The (10$\bar{1}$0) surface plane of lanthanum palladium gallium germanide La$_3$PdGa$_3$Ge$_2$ (#189) (18.8 Å film) was studied in MACE-MPA-0 (machine-learned potential), where its surface formation energy equals 0.79 J/m2.
HgZn$_4$S$_2$Te$_3$ (#8) was studied in PBE0, where its computed max. energy gap near E$_F$ equals 1.886 eV and its computed occupied-unoccupied gap equals 1.886 eV.
The neutral In vacancy (V$_\text{In}$) (site 2 of 3) in indium gallium aluminum arsenide In$_3$Ga$_2$Al$_3$As$_8$ (#8) (48-atom cell) was studied in r²SCAN, where its average outward breathing displacement of the defect's nearest neighbours equals -0.364 Å and its maximum host-atom displacement equals 0.422 Å.
A Ga dopant on a Ti site (Ga$_\text{Ti}$) in barium hafnium titanium oxide Ba$_3$HfTi$_2$O$_9$ (#164) (1 in 6) was studied in r²SCAN, where its maximum atom-resolved spin moment equals 0.058 Bohr magnetons.
Within GAM, a Ti dopant on an Y site (Ti$_\text{Y}$) in double perovskite Ba$_2$YSbO$_6$ (1 in 4) is found to have a net magnetic moment of the simulation cell (spin only) of 0.999 Bohr magnetons and a maximum atom-resolved spin moment of 0.902 Bohr magnetons.
Within HSE06, a Mo dopant on a Hf site (Mo$_\text{Hf}$) (site 1 of 3) in intermetallic Hf$_5$Zn (#65) (1 in 30) is found to have a DOS near E$_F$ (about ±0.4 eV) of 0.745 states/eV per atom.
The neutral P vacancy (V$_\text{P}$) (site 3 of 5) in Ba$_2$P$_7$Br (#11) (40-atom cell) was studied in r²SCAN, where its net magnetic moment of the simulation cell (spin only) equals 1 Bohr magnetons and its maximum atom-resolved spin moment equals 0.096 Bohr magnetons.
Within PBEsol, intermetallic TaTi$_5$Fe$_2$ (#115) is found to have a formation energy of -0.08 eV/atom.